Simulation summary

BiMg2VO6 (Pnma, #62) / r2SCAN+rVV10 / mass per unit volume: 5.16 g cm⁻³ / formation energy ΔE_cp relative to the most competing phases: 6 meV per atom / cohesive energy per atom: 5.34 eV atom⁻¹; vs measured: BiMg2VO6 (Cmcm): density = 5.093 g/cm³ (single crystal, calculated from X-ray cell, single-crystal X-ray diffraction)
SrVO3 (C222_1, #20) / r2SCAN / mass per unit volume: 5.18 g cm⁻³ / formation energy ΔE_cp relative to the most competing phases: 56 meV per atom / cohesive energy per atom: 5.98 eV atom⁻¹ / electronic density of states at the Fermi level N(E_F): 0.24 per eV per atom
ordered Ga0.5Al0.5BO3 (R-3, #148) / r2SCAN / mass per unit volume: 4.32 g cm⁻³ / formation energy ΔE_cp relative to the most competing phases: -1 meV per atom / cohesive energy per atom: 6.24 eV atom⁻¹
Hf7GaO (P3m1, #156) / r2SCAN / mass per unit volume: 12.83 g cm⁻³ / formation energy ΔE_cp relative to the most competing phases: 134 meV per atom / cohesive energy per atom: 6.27 eV atom⁻¹ / electronic density of states at the Fermi level N(E_F): 0.60 per eV per atom
VClF2 (C2/m) / r2SCAN+U+rVV10 / mass per unit volume: 3.10 g cm⁻³ / formation energy ΔE_cp relative to the most competing phases: 36 meV per atom
ordered TlSn0.5Si0.5Te2 (P2_1/c, #14) / r2SCAN+rVV10 / mass per unit volume: 6.47 g cm⁻³ / formation energy ΔE_cp relative to the most competing phases: 17 meV per atom / cohesive energy per atom: 3.13 eV atom⁻¹
InPb (P6_3/mmc, #194) / r2SCAN / mass per unit volume: 9.20 g cm⁻³ / cohesive energy per atom: 2.57 eV atom⁻¹ / electronic density of states at the Fermi level N(E_F): 0.49 per eV per atom
Sc11Rh4Al9 (Cmmm, #65) / r2SCAN / mass per unit volume: 4.26 g cm⁻³ / formation energy ΔE_cp relative to the most competing phases: 25 meV per atom / cohesive energy per atom: 4.80 eV atom⁻¹ / electronic density of states at the Fermi level N(E_F): 0.48 per eV per atom
HfTiSnO6 (P4_2nm, #102) / r2SCAN / mass per unit volume: 6.96 g cm⁻³ / formation energy ΔE_cp relative to the most competing phases: 53 meV per atom / cohesive energy per atom: 6.42 eV atom⁻¹
Be3Nb2N4 (P-6m2, #187) / r2SCAN / mass per unit volume: 5.77 g cm⁻³ / formation energy ΔE_cp relative to the most competing phases: 15 meV per atom / cohesive energy per atom: 6.06 eV atom⁻¹ / electronic density of states at the Fermi level N(E_F): 0.01 per eV per atom
Nb2MoSe (P4_2/nbc, #133) / r2SCAN / mass per unit volume: 8.98 g cm⁻³ / formation energy ΔE_cp relative to the most competing phases: 360 meV per atom / cohesive energy per atom: 5.41 eV atom⁻¹ / electronic density of states at the Fermi level N(E_F): 0.76 per eV per atom
W5PtC4 (P-6m2, #187) / r2SCAN / mass per unit volume: 16.83 g cm⁻³ / formation energy ΔE_cp relative to the most competing phases: 27 meV per atom / cohesive energy per atom: 7.76 eV atom⁻¹ / electronic density of states at the Fermi level N(E_F): 0.21 per eV per atom
Ti4NbCN4 (P6_3mc, #186) / r2SCAN / mass per unit volume: 5.95 g cm⁻³ / formation energy ΔE_cp relative to the most competing phases: 19 meV per atom / cohesive energy per atom: 6.86 eV atom⁻¹ / electronic density of states at the Fermi level N(E_F): 0.44 per eV per atom
LuNi2Cu2Al (Cmmm, #65) / r2SCAN / mass per unit volume: 8.79 g cm⁻³ / formation energy ΔE_cp relative to the most competing phases: 24 meV per atom / cohesive energy per atom: 4.57 eV atom⁻¹ / electronic density of states at the Fermi level N(E_F): 0.48 per eV per atom
Nd2O2(SO4) (C2/c) / r2SCAN+rVV10 / mass per unit volume: 5.97 g cm⁻³ / formation energy ΔE_cp relative to the most competing phases: -128 meV per atom; vs measured: density = 6.11 g/cm³ (X-ray density)
InTa3Se6 (P-62m, #189) / PBEsol / mass per unit volume: 7.64 g cm⁻³ / formation energy ΔE_cp relative to the most competing phases: -6 meV per atom / electronic density of states at the Fermi level N(E_F): 0.52 per eV per atom
Zr2Ti2Nb5Pb (P4/mmm, #123) / r2SCAN / mass per unit volume: 8.13 g cm⁻³ / cohesive energy per atom: 5.56 eV atom⁻¹ / electronic density of states at the Fermi level N(E_F): 1.111 per eV per atom
wilkmanite (Ni3Se4) (C2/m) / r2SCAN+rVV10 / mass per unit volume: 6.99 g cm⁻³ / formation energy ΔE_cp relative to the most competing phases: 33 meV per atom / cohesive energy per atom: 3.99 eV atom⁻¹ / electronic density of states at the Fermi level N(E_F): 0.42 per eV per atom; vs measured: density = 6.96 g/cm³ (wilkmanite, X-ray density)
Li2PbTeO6 (R3, #146) / r2SCAN+rVV10 / mass per unit volume: 6.84 g cm⁻³ / formation energy ΔE_cp relative to the most competing phases: -2 meV per atom / cohesive energy per atom: 4.11 eV atom⁻¹
ZnSnN2 (P-4m2) / r2SCAN+rVV10 / mass per unit volume: 6.61 g cm⁻³ / formation energy ΔE_cp relative to the most competing phases: 9 meV per atom / cohesive energy per atom: 3.83 eV atom⁻¹
Hg3NiO5 (C2/c) / r2SCAN+U / mass per unit volume: 9.34 g cm⁻³ / formation energy ΔE_cp relative to the most competing phases: 163 meV per atom
CaDy3Ni6P6O2 (P4mm, #99) / r2SCAN / mass per unit volume: 7.09 g cm⁻³ / formation energy ΔE_cp relative to the most competing phases: 15 meV per atom / electronic density of states at the Fermi level N(E_F): 0.40 per eV per atom
Cr23C6-type Fe23B6 (Fm-3m) / r2SCAN / mass per unit volume: 7.44 g cm⁻³ / formation energy ΔE_cp relative to the most competing phases: 33 meV per atom / cohesive energy per atom: 5.10 eV atom⁻¹ / electronic density of states at the Fermi level N(E_F): 0.51 per eV per atom; vs measured: density = 7.38 g/cm³ (cubic)
AcVO4 (I41/a) / r2SCAN / mass per unit volume: 6.55 g cm⁻³ / formation energy ΔE_cp relative to the most competing phases: 27 meV per atom / cohesive energy per atom: 6.53 eV atom⁻¹